Calculated properties

compound & space group & case & functional & remark & computed band-gap energy [eV] \\
\hline
rhombohedral Ir4P4TeS3 & #146 & - & DFT-LDA & - & 1.10 \\
tetragonal BeCN2 & #119 & +3% biaxial strain parallel to (001) & HSE06 hybrid DFT & - & 5.18 \\
Pd4InGaAl4 & C2/m & at 9 GPa & HSE06 hybrid DFT & - & 0.00 \\
rhombohedral Be2Zn3Se5 & #160 & - & DD-r2SCANH & - & 3.54 \\
monoclinic HfNbTa2C4 & #10 & - & DFT (PBEsol) & - & 0.00 \\
K2MgSnSe4 & I-4 & - & DD-RSH-CAM & - & 3.56 \\
cubic MnFe2Si & #225 & uniaxial strain ε = -0.75% along [001] & HSE06 hybrid DFT & - & 0.00 \\
rhombohedral ordered AlAs0.5Sb0.5 & #160 & uniaxial strain ε = -1% along [11-20] & CAM-B3LYP & - & 3.78 \\
trigonal HfTiO & #156 & - & HSE06 hybrid DFT & - & 0.00 \\
monoclinic CdGe2O2Br2 & #12 & - & HSE06 hybrid DFT & - & 3.11 \\
tetragonal Na3H2At & #139 & -1% biaxial strain parallel to (001) & HISS+SOC & - & 4.10 \\
trigonal Bi2STeF2 & #156 & - & DD-RSH-CAM & - & 2.05 \\
trigonal W2ZrTiN4 & #156 & - & HSE06 hybrid DFT & - & 0.00 \\
cubic ordered CaS0.75Se0.25 & #221 & - & r2SCAN meta-GGA & - & 2.72 \\
trigonal In2AlAsSb2 & #156 & +1% biaxial strain parallel to (0001) & HSE06 hybrid DFT & - & 0.20 \\
trigonal Y3GaAl2N6 & #156 & - & evGW@r2SCAN & - & 3.17 \\
rhombohedral BaAlBSnO6 & #146 & - & DFT-LDA & - & 3.18 \\
Ta3Cu & Cmmm & - & HSE06 hybrid DFT & - & 0.00 \\
Sr3PbO4 & Amm2 & - & GW (G0W0@PBE) & - & 2.70 \\
InSbS3 & Pnma & - & SOGGA & - & 1.21 \\
rhombohedral Zn4SSeTe2 & #160 & - & HISS & - & 1.74 \\
BaSrHf2O6 & R3 & - & DD-r2SCANH & - & 7.30 \\
monoclinic SnGeSeTe & #11 & uniaxial strain ε = -1% along [010] & DD-PBE0 & doubtful: the step to a band edge, which was taken from another method's bands, may not hold here & 0.51 \\
rhombohedral Hf2GaO & #160 & constrained to the Ti2GaO lattice & DFT (PBEsol) & - & 0.00 \\